DFT results

According to LDA, Ba2In2O5 [P4/mmm] has a Voigt–Reuss–Hill shear modulus of 33.77 GPa, a Young's modulus (Voigt–Reuss–Hill average) of 92.28 GPa, a C11 of 179.9 GPa, a C12 of 164.9 GPa and a C13 of 65.91 GPa. At the PET-OMAD-S (machine-learned potential) level, NbMo [Fd-3m] shows a Voigt–Reuss–Hill shear modulus of 59.66 GPa, a Young's modulus (Voigt–Reuss–Hill average) of 163.0 GPa, a C11 of 320.4 GPa, a C12 of 143.7 GPa, a C44 of 45.66 GPa and a VRH Poisson's ratio of 0.366. According to MACE-MPA-0 (machine-learned potential), cadmium metastannate [R3c] has a Voigt–Reuss–Hill shear modulus of 66.92 GPa, a Young's modulus (Voigt–Reuss–Hill average) of 174.3 GPa, a C11 of 273.7 GPa, a C12 of 130.4 GPa, a C13 of 96.55 GPa and a C33 of 176.0 GPa. According to MACE-MPA-0+D3(BJ) (machine-learned potential), Cd4ZnTe5 [R3m] has a Voigt–Reuss–Hill shear modulus of 11.63 GPa, a Young's modulus (Voigt–Reuss–Hill average) of 31.89 GPa, a C11 of 60.90 GPa, a C12 of 32.29 GPa, a C13 of 28.51 GPa and a C33 of 69.64 GPa. At the PET-OMat-S+D3(BJ) (machine-learned potential) level, lutetium orthotantalate [C2/m] shows a Voigt–Reuss–Hill shear modulus of 46.88 GPa, a Young's modulus (Voigt–Reuss–Hill average) of 128.3 GPa, a VRH Poisson's ratio of 0.368, a polycrystalline longitudinal elastic wave velocity v_l of 5.334 km/s, a polycrystalline transverse sound velocity of 2.438 km/s and a Debye temperature from elastic wave velocities of 333.7 K. At the MACE-MPA-0 (machine-learned potential) level, LaPdGa2Si [I4mm] shows a Voigt–Reuss–Hill shear modulus of 35.21 GPa, a Young's modulus (Voigt–Reuss–Hill average) of 92.10 GPa, a C11 of 116.1 GPa, a C12 of 50.68 GPa, a C13 of 65.46 GPa and a C33 of 127.3 GPa. At the PET-OMat-S (machine-learned potential) level, Mg2Cd2HgTe5 [R3m] shows a Voigt–Reuss–Hill shear modulus of 12.44 GPa, a Young's modulus (Voigt–Reuss–Hill average) of 33.33 GPa, a C11 of 55.95 GPa, a C12 of 27.23 GPa, a C13 of 22.52 GPa and a C33 of 56.10 GPa. At the PBEsol level, Hg3S2Se [C2/c] shows a Voigt–Reuss–Hill shear modulus of 11.68 GPa, a Young's modulus (Voigt–Reuss–Hill average) of 29.51 GPa, a VRH Poisson's ratio of 0.263, a polycrystalline longitudinal elastic wave velocity v_l of 2.087 km/s and a polycrystalline transverse sound velocity of 1.183 km/s. At the MACE-MPA-0 (machine-learned potential) level, ZnHg3S4 [R3m] shows a Voigt–Reuss–Hill shear modulus of 16.77 GPa, a Young's modulus (Voigt–Reuss–Hill average) of 45.36 GPa, a C11 of 76.14 GPa, a C12 of 37.29 GPa, a C13 of 35.26 GPa and a C33 of 94.28 GPa. According to PET-OMAD-S (machine-learned potential), Ta3Cu [Pm-3n] has a Voigt–Reuss–Hill shear modulus of 64.23 GPa, a Young's modulus (Voigt–Reuss–Hill average) of 171.9 GPa, a C11 of 331.0 GPa, a C12 of 100.6 GPa, a C44 of 42.52 GPa and a VRH Poisson's ratio of 0.339. At the PBEsol level, AgSbF4 [P4/mmm] shows a Voigt–Reuss–Hill shear modulus of 25.14 GPa, a Young's modulus (Voigt–Reuss–Hill average) of 68.66 GPa, a C11 of 139.6 GPa, a C12 of 75.05 GPa and a C13 of 57.48 GPa. According to HSEsol, CuAlW2O8 [C2/c] has a Voigt–Reuss–Hill shear modulus of 73.35 GPa, a Young's modulus (Voigt–Reuss–Hill average) of 192.5 GPa, a highest zone-center phonon frequency of the computed cell of 947.7 1/cm, a VRH Poisson's ratio of 0.312, a polycrystalline longitudinal elastic wave velocity v_l of 5.836 km/s and a polycrystalline transverse sound velocity of 3.049 km/s.